DFT results

| Compound | Theory | r(W···H) of the scissile bond in the transition structure [Å] | Transition-state imaginary-mode wavenumber with immobile slab atoms, sign dropped [1/cm] | net Bader charge of the adsorbate at the transition state [e] | ZPE correction to the forward barrier [eV] |
|---|---|---|---|---|---|
| WHO2Cl* dissociation to WO2Cl* + H* at the (110) surface of tungsten | rev-vdW-DF2 | 1.91 | 148 | -1.40 | -0.03 |